Computed values

At the ωB97X-D3(BJ) level, the oxidative addition IrH(PF3)3(g) + CH4(g) → IrH2(CH3)(PF3)3(g) shows a C-H distance (broken bond, in the product) of 2.58 Å, a C-H Mayer bond order (broken bond, in the product) of 0.04, a Ir-C distance (new bond in the product) of 2.17 Å, a Ir-C Mayer bond order (new bond in the product) of 0.78, a Ir-H distance (new bond in the product) of 1.62 Å and a Ir-H Mayer bond order (new bond in the product) of 0.78.
At the BEEF-vdW on rev-vdW-DF2 geometries level, an ordered monolayer of the carboxylic acid C12H24O2 (R-COOH → RCOO* + ½ H2, R = undecyl) on clean Rh(111) single-crystal surface (4.6 molecules per square nanometre, with 2 in the computational cell) (remark: not checked against measurements) shows a reaction energy per molecule (from the uncoated surface and the gas, negative if favourable) of -1.21 eV and a work function of the uncoated surface of 5.36 eV.
According to ωB97X-D3(BJ), the entrance-channel complex of the gas-phase Ru(CO)4 + H2S → RuH(SH)(CO)4 oxidative addition (spin singlet) has an entropy at 298 K and 1 bar relative to the separated reactants of -148.0 J/(mol K) and a total Hirshfeld charge on the first reactant's atoms of -0.16 e.
According to HSE06 on r2SCAN geometries, an O atom (bonded to 1 In and 2 Ga at 1.87 to 2.16 Å) (the lower in coupling of 2 such) in amorphous InGaO_x (In/Ga = 1/5) (pristine, quenched model 7) (remark: such values missed their lab check; a learned potential made the glass) has a quadrupole coupling C_Q of ¹⁷O of -5.53 MHz.
At the ωB97M-V/SMD//B3LYP-D4 level, the cleavage of the Ge–O bond by H3PO4 in water for the Ge(OH)3-OSiH3 cluster model of oxidized SiGe (1 M etchant, 6 more waters treated explicitly, associative channel, distinct from the lowest-lying path found) (remark: this method missed its lab check) shows a Gibbs energy barrier at 25 °C (largest rise from the reactants or any minimum reached first) of 54.0 kJ/mol.
According to r2SCAN+rVV10 on r2SCAN geometries, the recoil ejection of Cl from the surface of Cl-modified Al(110) (2.2 Cl nm⁻² added to the bare surface) (primary knock-on atom Cl in the topmost position, 1 Cl–Al bond to the slab, directed along the normal toward vacuum, 0.90 nm² cell, 0 K) (remark: the same calculation in r2SCAN missed its lab check on differences between elements' cohesive energies) has a frozen-atom removal energy (to take neutral Cl far away with every atom frozen) of 3.88 eV.
According to ωB97M-V/SMD//B3LYP-D4, the sixth transition state in the aqueous cleavage of the Si-N bond of Si(NH2)2(OH)-NHSiH3 (a cluster model of silicon nitride) by OH⁻ (4 further explicit waters, etchant at 1 mol/L, associative path; at this point: Si-N breaks) has a Si-N Wiberg bond order (bond to the leaving group) of 0.23, an intrinsic atomic orbital charge on the central Si of 1.73 e and an intrinsic atomic orbital charge on the leaving N of -0.96 e.
According to r2SCAN+rVV10, the band of the symmetric Si-Cl stretch of Cl bonded to Si (one mode per cell) at the reacting site after the step O-SiMe3* + Si2Cl6 → O-Si(SiCl3)Cl2* + SiMe3Cl (earlier: SiMe3(NMe2) binds at O-H and loses NMe2 as HNMe2; SiCl3 = trichlorosilyl) on SiO2(101) (α-cristobalite, 4.9 single silanols/nm²) (computational cell 1.6 nm² in area) (remark: such values missed their lab check in r2SCAN+rVV10; the product may have lower forms; less sure, as it couples to atoms that were held) has a harmonic wavenumber of 474 cm-1 and a harmonic wavenumber with D in place of H of 472 cm-1.
According to r2SCAN meta-GGA, a free-standing 1.3 nm diameter [111] nanowire of RhSi (P213) (84 atoms per repeat, as Rh42Si42) has a share of the bulk's bonds lost in the ideal cut (bonds of up to 2.98 Å) of 20 % and a share of undercoordinated atoms in the ideal cut of 61 %.
According to ωB97M-V//r2SCAN+rVV10, the reaction Hf* + F* + Sn(acac)2(g) → Hf(acac)* + SnF(acac)(g) at a top Hf atom (originally bonded to 6 F; already out on the surface, 6.3 Å from its lattice site) on fluorinated monoclinic HfO2(-111), with 18.3 F per nm² (in a rebuilt form of the surface, 1.31 nm² cell) (remark: not checked against measurements; the surface has many rebuilt forms, and lower ones may exist; the surface is metastable, as it has a lower form) has a reaction energy of the ligand's uptake of -1.23 eV.
According to rev-vdW-DF2, CHCHCCHCCHCH adsorbed on Al/Cu-terminated η2-CuAl(001) (axes b < c < a) (remark: this method missed its lab check) has a formation energy (against CH4(g) and H2(g)) of 8.30 eV.
According to r2SCAN ΔSCF on HSE06 geometries, an O atom (bonded to 2 Si at 1.62 to 1.65 Å with an angle of 137°; 3.8 Å from the defect's centre; 0.5 Å into the amorphous SiO2 from the interface) at a Si dangling bond (backed by three Si, a centre of the Pb family) (charge +1; 1.5 Å into the Si from the interface) in a stack of SiO2 on Si(111) (remark: atoms' shifts narrowly missed their lab check; one small model of the interface; a final state kept from drawing electrons into an empty level) has a core-level O 1s binding-energy shift (relative to the mean line inside the amorphous SiO2 without the defect) of -0.77 eV.
At the CCSD(T)//ωB97X-D3(BJ) level, the protonolysis reaction Ta(NH2)2I3(g) + NH3(g) → Ta(NH2)3I2(g) + HI(g) (remark: the same calculation in ωB97M-V missed its lab check on activation energies; the saddle lies below the separated products; its basis overbinds saddles with such heavy atoms, so the barrier is probably too low) shows an activation enthalpy at 298 K (from separated reactants, singlet path) of 23.4 kJ/mol.
At the PBE0-D3(BJ) on r2SCAN+rVV10 geometries level, one Xe atom in amorphous GeSe2 (at one cell's bottleneck, in a ring of 10 Ge and 10 Se atoms, centred 2.48 Å from the nearest atom of the undisturbed glass, closest contact Xe to Se 3.20 Å) (remark: not checked against measurements; a learned potential made the glass; the top is approximate, as no saddle converged) shows a barrier to permeation (highest point of the easiest path through the glass, relative to the free gas) of 0.75 eV and a barrier to diffusion (highest point of the easiest path through the glass, relative to the lowest site) of 1.03 eV.
At the r2SCAN+rVV10 level, a 5-atom Sn cluster on bare C54 TiSi2, (001) face (most stable cluster geometry obtained, surface reaction not included) (remark: this method missed its lab check; rests on an intact structure that is metastable against reacting with the surface; the thin slab distorts; the surface is metastable, as it has a lower form) shows a binding energy per atom against isolated adatoms (positive if bound) of -0.13 eV, an energy to detach one atom as an isolated adatom of -0.12 eV, a binding energy per atom against free atoms (positive if bound) of 3.98 eV and an energy to split into adsorbed clusters of 3 and 2 atoms of -0.06 eV.
At the GGA-PBEsol level, a 3-atom Mg cluster on hydroxylated monoclinic HfO2(-111), with 2.3 terminal OH and 2.3 bridging OH per nm² (most stable cluster geometry obtained, surface reaction not included) (remark: the same calculation in r2SCAN+rVV10 missed its lab check) shows a binding energy per atom against isolated adatoms (positive if bound) of 0.30 eV, an energy per atom relative to the bulk metal of 0.76 eV and a binding energy per atom against free atoms (positive if bound) of 0.95 eV.
According to r2SCAN meta-GGA, Si_B at the B core of the 30° Shockley partial dislocation in cubic BAs (F-43m) (Burgers vector 1/6⟨112⟩, line along ⟨110⟩, glide plane (111), core structure: glide set, with its core atoms paired along the line, one defect per 13.5 Å of line) has a distance from Si to its nearest atom (at the core, charge +1) of 2.04 Å, a Löwdin charge of Si (at the core, charge +1) of 0.39 e, a distance of its best site from the core's centre (charge +1) of 0.4 Å and an excess Voronoi volume of its best site in the clean core (charge +1) of -8.0 %.
At the r2SCAN meta-GGA level, AlAs (space group F-43m) doped with 3.4×10²⁰ cm⁻³ Te occupying 1.56% of the As sublattice (periodically repeated neutral dopants, lattice constants fixed at the undoped r2SCAN values, no SOC) (remark: not checked against measurements) shows a Fermi level above the conduction band edge of 0.212 eV.
According to r2SCAN+rVV10, a gain peak (mostly the O-H stretch of weakly hydrogen-bonded OH bonded to Ga and W) in the infrared difference spectrum (after less before, reacting groups only, field normal to the surface, 20 cm-1 line width) of the step O-WF5* + H2O → O-WF4(OH)* + HF (earlier: WF6 binds at O-H and loses F as HF) on OH-terminated amorphous InGaZnO4 (6.9 OH nm⁻²) (computational cell 1.2 nm² in area) (remark: such values missed their lab check in r2SCAN+rVV10; one small patch, and a learned potential made the glass; the product may have lower forms) has a harmonic wavenumber of 3663 cm-1.
According to harmonic transition-state theory on rev-vdW-DF2, the reaction N2H4* → NH2NH* + H* on Ru(0001) precovered with 2.0 CH2CHCHCH2 per nm² (1.02 nm² cell) (remark: this method missed its lab check on clean surfaces' barriers) has a log10 of the forward rate constant in s⁻¹ (200 °C) of 7.2, a log10 of the forward rate constant in s⁻¹ (300 °C) of 8.3, a log10 of the forward rate constant in s⁻¹ (400 °C) of 9.1 and a log10 of the backward rate constant in s⁻¹ (300 °C, per site at unit coverages) of 0.9.
According to DD-r2SCAN, N on O's site next to Ta on Sn's site in rutile SnO2 (P42/mnm) (in its lowest form at each charge) (remark: not checked against measurements) has a lowest principal value of the elastic dipole (positive if it expands the crystal) (charge 0) of -1.2 eV, a middle principal value of the elastic dipole (positive if it expands the crystal) (charge 0) of -0.5 eV and a highest principal value of the elastic dipole (positive if it expands the crystal) (charge 0) of 2.4 eV.
According to ωB97X-D3(BJ), gaseous Ru(CO)4(py) (name: tetracarbonyl(pyridine)ruthenium) has a zero-point energy of 3.410 eV.
At the harmonic transition-state theory on optB88-vdW//rev-vdW-DF2 level, dissociation of adsorbed HCl into adsorbed Cl and H on Si-terminated NiSi2(111) precovered with 5.2 Cl per nm² (slab area 1.15 × 10⁻¹⁴ cm² per cell) (remark: the same calculation in rev-vdW-DF2 missed its lab check on clean surfaces' barriers; any barrier to entering the layer is left out) shows a log10 of the reaction probability per collision from the gas (300 °C, if the layer doesn't block it) of -2.1.
At the PBEsol + Kubo-Greenwood level, fluorine atoms randomly occupying molybdenum lattice sites in cubic Mo3Si (Pm-3n) (concentration 8% on the molybdenum sublattice, 6.2 per 100 sites overall, frozen ions, orientationally averaged) (remark: many defects may have changed form on relaxing) shows a residual resistivity of 105 μΩ cm and a residual resistivity per defect concentration of 17 μΩ cm per % of sites.